Q: What does HSE06 ΔSCF on r2SCAN+rVV10 geometries give for a Cl atom (bonded to Hf of the surface; accepting an H bond from O) of reacted SiMe2Cl2 (split into C2H6ClSi (on Hf and O) and Cl (on Hf)) on hydroxylated monoclinic HfO2(-111), with 2.3 terminal OH and 2.3 bridging OH per nm² (coverage 0.76 per nm²) (remark: its lab check passed, but had no case like this; other products may be lower)?
A: The Cl 2p3/2 BE (vs. E_vac of the adsorbate-free surface, one-point calibration to experiment) is 202.90 eV.